First-principles data

At the HSE12 level, a carbon substitutional on nitrogen (C_{N}) in La₂ZnN₂ [I4/mmm, no. 139] (1 in 10) (remark: doubtful: the cells may differ in a second way, such as a distortion that only some of them made, so their differences needn't come from the stated change) shows a density of states within about 0.4 eV of the Fermi level of 0.183 states/eV per atom.

At the PBEsol level, the (110) surface of RuFeRhGa [F-43m] (4.2 Å film) shows a work function of 4.9 eV.

According to PET-MAD-S 1.6 (machine-learned potential), Pt substituting for Mg in MgGeAs2 [I-42d] (1 in 8) has a substitution energy of 1.4 eV.

According to PBEsol, a neutral nitrogen vacancy (V_{N}) (site 1 of 2) in In₅N₂As₂Sb [Cm, no. 8] (30-atom cell, from the pure elements) has a formation energy of 0.5 eV.